At the r²SCAN+rVV10 level, a-HZO (Zr:Hf = 79:21) (remark: a learned potential made the glass) shows a material density of 6.32 g/cc.